At the DFT-r2SCAN level, KNa₂YSi₆O₁₅ (Imma) (evaluated at temperature T = 600 K) shows a frequency at which the normalised accumulated lattice thermal conductivity for 100 nm crystallites reaches 90% of 441 cm⁻¹.
At the DFT-r2SCAN level, Sc₂(HPO₃)₃ (P6₃/m) (evaluated at temperature T = 300 K) shows a frequency at which the normalised accumulated lattice thermal conductivity for 100 nm crystallites reaches 50% of 50 cm⁻¹ and a frequency at which the normalised accumulated lattice thermal conductivity for 100 nm crystallites reaches 90% of 207 cm⁻¹.
At the DFT-r2SCAN level, strontianite (SrCO₃) (evaluated at temperature T = 600 K) shows a frequency at which the normalised accumulated lattice thermal conductivity for 100 nm crystallites reaches 50% of 85 cm⁻¹ and a frequency at which the normalised accumulated lattice thermal conductivity for 100 nm crystallites reaches 90% of 852 cm⁻¹.
According to DFT-r2SCAN, La2P4O13 (C2/c) (at 300 K) has a frequency at which the normalised accumulated lattice thermal conductivity for 100 nm crystallites reaches 90% of 171 cm⁻¹.
At the DFT-r2SCAN level, Zn₄P₆ON₁₂ (I4̄3m) (evaluated at temperature T = 300 K) shows a frequency at which the normalised accumulated lattice thermal conductivity for 100 nm crystallites reaches 50% of 97 cm⁻¹ and a frequency at which the normalised accumulated lattice thermal conductivity for 100 nm crystallites reaches 90% of 437 cm⁻¹.
According to DFT-r2SCAN, CsPt(SO₄)₂ (P1̄) (evaluated at temperature T = 300 K) has a frequency at which the normalised accumulated lattice thermal conductivity for 100 nm crystallites reaches 50% of 54 cm⁻¹.
At the DFT-r2SCAN level, KBe2B3O7 (C2/c) (at 600 K) shows a frequency at which the normalised accumulated lattice thermal conductivity for 100 nm crystallites reaches 50% of 108 cm⁻¹.
According to r2SCAN+rVV10, CuVO4 (Imma) (at 600 K) has a frequency at which the normalised accumulated lattice thermal conductivity for 100 nm crystallites reaches 50% of 135 cm⁻¹ and a frequency at which the normalised accumulated lattice thermal conductivity for 100 nm crystallites reaches 90% of 454 cm⁻¹.
According to DFT-r2SCAN, Ho₃Ga₅O₁₂ (Ia3̄d) (evaluated at temperature T = 600 K) has a frequency at which the normalised accumulated lattice thermal conductivity for 100 nm crystallites reaches 50% of 49 cm⁻¹ and a frequency at which the normalised accumulated lattice thermal conductivity for 100 nm crystallites reaches 90% of 162 cm⁻¹.
According to DFT-r2SCAN, IrAs₃ (Im3̄) (evaluated at temperature T = 300 K) has a frequency at which the normalised accumulated lattice thermal conductivity for 100 nm crystallites reaches 50% of 82 cm⁻¹ and a frequency at which the normalised accumulated lattice thermal conductivity for 100 nm crystallites reaches 90% of 176 cm⁻¹.
At the r2SCAN+rVV10 level, Sn(NH2)2F2 (C2/m) (at 300 K) shows a frequency at which the normalised accumulated lattice thermal conductivity for 100 nm crystallites reaches 50% of 92 cm⁻¹.
According to DFT-r2SCAN, ThB₂O₅ (C2/c) (evaluated at temperature T = 300 K) has a frequency at which the normalised accumulated lattice thermal conductivity for 100 nm crystallites reaches 90% of 241 cm⁻¹.
At the DFT-r2SCAN level, alpha-EuB₂O₄ (evaluated at temperature T = 300 K) shows a frequency at which the normalised accumulated lattice thermal conductivity for 100 nm crystallites reaches 90% of 866 cm⁻¹.
According to DFT-r2SCAN, Cd₃Al₂Si₃O₁₂ (Ia3̄d) (evaluated at temperature T = 600 K) has a frequency at which the normalised accumulated lattice thermal conductivity for 100 nm crystallites reaches 50% of 58 cm⁻¹ and a frequency at which the normalised accumulated lattice thermal conductivity for 100 nm crystallites reaches 90% of 383 cm⁻¹.
According to DFT-r2SCAN, SnV₄O₁₂ (C2) (evaluated at temperature T = 300 K) has a frequency at which the normalised accumulated lattice thermal conductivity for 100 nm crystallites reaches 50% of 67 cm⁻¹.
At the DFT-r2SCAN level, GaNb₃(PO₄)₆ (R3) (evaluated at temperature T = 300 K) shows a frequency at which the normalised accumulated lattice thermal conductivity for 100 nm crystallites reaches 50% of 89 cm⁻¹ and a frequency at which the normalised accumulated lattice thermal conductivity for 100 nm crystallites reaches 90% of 248 cm⁻¹.
At the DFT-r2SCAN level, LiLa(CN2)2 (P21/m) (at 300 K) shows a frequency at which the normalised accumulated lattice thermal conductivity for 100 nm crystallites reaches 50% of 76 cm⁻¹ and a frequency at which the normalised accumulated lattice thermal conductivity for 100 nm crystallites reaches 90% of 222 cm⁻¹.
According to DFT-r2SCAN, Ba₂EuTaO₆ (R3̄) (evaluated at temperature T = 300 K) has a frequency at which the normalised accumulated lattice thermal conductivity for 100 nm crystallites reaches 50% of 107 cm⁻¹ and a frequency at which the normalised accumulated lattice thermal conductivity for 100 nm crystallites reaches 90% of 334 cm⁻¹.
At the DFT-r2SCAN level, Rb₃Ta(O₂)₄ (I4̄2m) (evaluated at temperature T = 300 K) shows a frequency at which the normalised accumulated lattice thermal conductivity for 100 nm crystallites reaches 90% of 132 cm⁻¹.
According to DFT-r2SCAN, MgPt3(SO4)6 (R3) (at 300 K) has a frequency at which the normalised accumulated lattice thermal conductivity for 100 nm crystallites reaches 90% of 141 cm⁻¹.
According to DFT-r2SCAN, Ba₂BiScO₆ (Fm3̄m) (evaluated at temperature T = 300 K) has a frequency at which the normalised accumulated lattice thermal conductivity for 100 nm crystallites reaches 50% of 111 cm⁻¹ and a frequency at which the normalised accumulated lattice thermal conductivity for 100 nm crystallites reaches 90% of 286 cm⁻¹.